Computed values

r2SCAN meta-GGA run on amorphous phase of In-Ga-Zn-O with 1:2:1 cation stoichiometry, O atom (bonded to 1 In, 2 Ga and 1 Zn; 3.79 Å from the defect) at interstitial H (charge -1; as a hydroxyl; nearest metals Ga at 2.2 Å, Zn at 2.4 Å, Zn at 2.5 Å, Ga at 2.5 Å and Zn at 2.6 Å) (remark: such values missed their lab check; a learned potential made the glass; metals trap two of the electrons, and in HSE06 such forms are almost never as stable as charge +1; includes a lasting rearrangement of the glass) finished: quadrupole coupling C_Q of ¹⁷O = 2.96 MHz, field-gradient asymmetry η = 0.53
B3LYP-D4/C-PCM run on first transition state in the aqueous cleavage of the Si-O bond of Si(C(CH3)3)(CH3)2-OSiH3 (a cluster model of a silylated oxide or low-k film) by F⁻, 3 further explicit waters, etchant at 1 mol/L, associative path; at this point: Si-F forms finished: Si-O distance (bond to the leaving group) = 1.768 Å, magnitude of the imaginary frequency = 111 cm-1, Si-F distance (forming bond) = 2.294 Å, angle between the forming bond and the bond to the leaving group = 173 degrees
r²SCAN+rVV10 run on V adatom on Al(100) (remark: this method missed its lab check on metal adatoms) finished: adsorption energy from the free atom (negative if bound) = -3.402 eV
r²SCAN+rVV10 run on silicon (100) surface in the 2×1 reconstruction with one bromine atom at each end of every dimer, etch step (*Si)2SiBr2 + F2(g) → (*Si)SiBr2F + *SiF (F2 breaking the Si-Si back bond; once the site has reacted with 1 Br2), in-plane cell area of 1.18 nm² (remark: includes the strain of a crowded layer; one ligand starts as a bridge to another atom; other bonds change too) finished: length of the new Si-F bond in the product (shorter of two) = 1.61 Å, length of the new Si-F bond in the product (longer of two) = 1.64 Å
r2SCAN meta-GGA run on single B atom inserted into amorphous Ti35Al15N50, ensemble average over cells, no zero-point contribution (remark: not checked against measurements; the glass itself settled at a site, which makes this unsure; a most stable site has a host atom moved to another place, and a lower one may have been missed; a site's energy may be too low, if the glass itself settled; a cell of the glass isn't fully settled; a learned potential made the glass) finished: solution energy at the most stable site (per atom, from α-rhombohedral B) = -0.51 eV
optB88-vdW//rev-vdW-DF2 run on reaction Ir(MeCp)(cod)* → Ir(cod)* + (MeCp)* on Ir(211), cod: 1,5-cyclooctadiene (remark: the same calculation in rev-vdW-DF2 missed its lab check; an adsorbate's ring lies on the surface, and has nearly left its metal) finished: activation barrier from the adsorbed reactant = 0.37 eV
HSE06 hybrid DFT run on β-gallium oxide, Hg_Ga, charge +1, spin 1, on the Ga site with 6 O at a mean 2.00 Å, about Cs symmetry, nucleus: O with 3 Ga at 1.89 to 2.08 Å and 1 Hg at 2.20 Å, 2.2 Å from the atom with the most spin, mean of 2 alike finished: principal ¹⁷O hyperfine value (smallest in size) = -4.81 MHz, principal ¹⁷O hyperfine value (middle in size) = -4.88 MHz, principal ¹⁷O hyperfine value (largest in size) = -55.1 MHz, core-polarization part of the isotropic ¹⁷O hyperfine coupling = 14.2 MHz
rev-vdW-DF2 with HSE06 band edges run on GaAl3P4 (P-43m), Pd on Ga's site, an ordered alloy, with the pure elements as reservoirs (remark: not checked against measurements) finished: formation energy with Fermi level in mid gap = 2.26 eV, most stable charge with Fermi level in mid gap = -1 e
r2SCAN meta-GGA run on ZrO2 (polar orthorhombic, No. 29) doped with Sr and Mo on 6.25% and 6.25% of the cation sites respectively, σ = 0, Zr28Sr2Mo2O64 SQS (one configuration), homogeneous P reversal through P4_2/nmc (remark: not checked against measurements; probably an upper bound) finished: switching barrier = 2.1 meV per formula unit
r2SCAN meta-GGA run on rutile GeO2:W (P42/mnm) with W_Ge on 2.08% of Ge sites, 7.5×10²⁰ cm⁻³, periodic array of neutral dopants, undoped r2SCAN lattice, site symmetry mmm, no SOC (remark: not checked against measurements; another form is close in energy, and other methods may prefer it; dopant states pin the Fermi level, so the carrier count is an estimate) finished: share of the conduction band edge on W = 0.3 %, spin splitting of the conduction band edge (minority minus majority) = 0.009 eV
r2SCAN meta-GGA run on Sc replacing Cu at the Σ5 [001](210) symmetrical tilt boundary of fcc Cu, GB coverage of one Sc atom per 0.14 nm², uniaxial strain along the GB normal at 0 K with no lateral strain, 30-site bicrystal supercell, shortest dimension 3.6 Å, 12 Å between GBs, zero strain at the solute-free bicrystal length, positive in tension (remark: a rearranged structure's, as it has already given way in part) finished: normal stress (at 12% strain) = 10.2 GPa, normal stress (at 15% strain) = 10.9 GPa, normal stress (at 18% strain) = 12.1 GPa, normal stress (at 21% strain) = 12.9 GPa, normal stress (at 22.5% strain) = 13.0 GPa, normal stress (at 23.25% strain) = 13.0 GPa
r²SCAN+rVV10 run on 4-atom Sb nanocluster on a bare rutile TiO2(110) support, most stable of the structures adsorbed flat (remark: depends on the slab's thickness) finished: shortest Sb-Sb distance within the cluster = 2.84 Å, shortest distance to a surface O atom = 2.04 Å, net Bader charge on the cluster = 0.77 e, net Hirshfeld spin moment on the cluster = 0.0 μB, adhesion energy against the free cluster frozen in this shape (positive if bound) = 2.39 eV
r2SCAN meta-GGA run on amorphous In-Ga oxide (In:Ga = 1:2), O atom (bonded to 1 In and 2 Ga; 3.69 Å from the defect) at interstitial H (charge -1; as a hydroxyl; nearest metals In at 2.5 Å, In at 2.5 Å, In at 2.5 Å, Ga at 2.9 Å and Ga at 3.1 Å) (remark: not checked against measurements; a learned potential made the glass; metals trap two of the electrons, and in HSE06 such forms are almost never as stable as charge +1; includes a lasting rearrangement of the glass; without the cell's charged background, about 0.2 eV higher per unit of positive charge; with the core hole its sign may differ) finished: initial-state O 1s binding-energy shift (relative to its element's mean in the defect-free film) = 0.15 eV, initial-state O 1s binding-energy shift (relative to the same atom without the defect) = 0.06 eV
optB88-vdW//rev-vdW-DF2 run on elementary step cyclo[C(CHCH3)CH(O)CHCHCH]* + O* -> cyclo[C(CHCH2)CH(O)CHCHCH]* + OH* on the Rh(100) surface (remark: not checked against measurements) finished: reaction energy (each species adsorbed separately) = -0.34 eV
optB88-vdW on rev-vdW-DF2 geometries run on β-Si3N4(0001) terminated with 6.0 OH nm⁻² and 6.0 NH nm⁻², ordered monolayer of the silanetriol C11H27NO3Si (O-H* + R-Si(OH)3 → O-Si(OH)2R* + H2O, R = 11-aminoundecyl), packing density 4 molecules/nm², 2 per supercell (remark: not checked against measurements; the silanes aren't cross-linked; the uncoated surface has a lower, rebuilt form) finished: reaction energy per molecule (from the uncoated surface and the gas, negative if favourable) = -1.84 eV
LAK on r²SCAN geometries run on GaAs (F-43m) with Y on 6.25% of the Ga sites (1.4×10²¹ cm⁻³), periodic array of neutral dopants, at the undoped r2SCAN lattice, no spin-orbit coupling (remark: the same calculation in HSE06 missed its lab check) finished: computed change in the band gap on doping (between the host-like band edges) = 0.195 eV
r2SCAN meta-GGA run on Al3Sc (scandium trialuminide) (Pm-3m), Cd_Sc finished: Bader charge of Cd = -0.37 e, magnetic moment of Cd = 0 μB, shortest Cd-Al distance = 2.89 Å
r²SCAN with half a core hole run on amorphous phase of In-Ga-Zn-O with 2:1:3 cation stoichiometry, O atom (of a hydroxyl; neighbours Zn at 2.02 Å (which has 5 O), In at 2.17 Å (6 O), Zn at 2.18 Å (5 O); H at 0.981 Å; 0.98 Å from the defect) at interstitial H (charge +1; as a hydroxyl; nearest metals Zn at 2.4 Å, Ga at 2.4 Å, In at 2.4 Å, Zn at 2.6 Å and In at 2.7 Å), broadened by 1 eV, energy scale aligned to the experimental peak of ZnO (remark: not checked against measurements; a learned potential made the glass; includes a lasting rearrangement of the glass) finished: peak cross-section of the O K-edge absorption (1st of 2 peaks) = 1.30 Mb, peak cross-section of the O K-edge absorption (2nd of 2 peaks) = 1.47 Mb
ωB97M-V//ωB97X-D3(BJ) run on pre-reactive complex of the abstraction Al(CH3)3 + NH2 → Al(CH2)(CH3)2 + NH3 in the gas phase, total electron spin 1/2 (remark: not checked against measurements) finished: enthalpy at 298 K relative to the separated reactants = -127.9 kJ/mol
PBEsol ΔSCF on r²SCAN geometries run on cubic indium phosphide (F-43m), Nb_In, charge +2, atom: P with 1 Nb at 2.40 Å and 3 In at 2.66 Å, 2.4 Å from the defect (remark: such values missed their lab check, which had only other elements; one k-point can split like atoms by about 0.3 eV) finished: core-level P 2p binding-energy shift (relative to the perfect crystal) = 0.55 eV
HSE06 hybrid DFT run on bixbyite In2O3 (Ia-3), N on O's site next to Ti on In's site, charge +3, spin 1/2, on the In site with 6 O at a mean 2.19 Å, about C1 symmetry, nucleus: In with 5 O at 2.11 to 2.18 Å, 2.63 Å from the atom with the most spin finished: quadrupole coupling eQVzz/h of ¹¹⁵In = 288 MHz, field-gradient asymmetry η = 0.19, net spin on the atom (in its Voronoi cell) = 0.011 electrons, net s spin on the atom (in its PAW sphere) = -0.001 electrons, net p spin on the atom (in its PAW sphere) = 0.003 electrons, net d spin on the atom (in its PAW sphere) = 0.005 electrons
r²SCAN+rVV10 run on wurtzite-phase AlN(0001) film with top and bottom IrAl(110) electrodes shorted together, 8 cation planes thick, CsCl-type IrAl strained to fit the film, abrupt single-domain model, polarized from bottom to top, with one N moved from the film's outermost layer into the electrode at the bottom interface, one per 83 Å², neutral cell, planes counted from the interface that the polarization points away from (remark: not checked against measurements; the electrode is strained by up to 5.8%; an electrode reconstructed; the defect may be spread over several sites) finished: density of states at the Fermi level in cation plane 8 = 0.015 per eV per cation
r²SCAN molecular dynamics run on α-cristobalite SiO2(101) with 2.4 OSiMe3 and 2.4 OH per nm², recoil ejection of OH from the surface, kick along the outward normal to the group OH as a whole, which has 1 O-Si bond to the surface and whose O lies 4.38 Å below the highest atom, 1.63 nm² cell at 0 K, one trajectory after a recoil of 7.402 eV finished: force pulling the OH back (at 87.02 fs) = 0.15 eV/Å, force pulling the OH back (at 109.52 fs) = 0.03 eV/Å, force pulling the OH back (at 130.52 fs) = 0.02 eV/Å, force pulling the OH back (at 153.02 fs) = -0.02 eV/Å, force pulling the OH back (at 175.52 fs) = 0.04 eV/Å, force pulling the OH back (at 198.02 fs) = 0.06 eV/Å
r²SCAN+rVV10 run on ZnEt2 adsorbed on hydroxylated MgO(111), with 13.1 bridging OH per nm², molecular adsorbate, areal density 1.09 nm⁻² finished: deformation energy of the surface = 0.40 eV, deformation energy of the adsorbate = 0.56 eV, interaction energy of the deformed adsorbate and surface = -1.69 eV, nonlocal dispersion term of the adsorption energy = -0.37 eV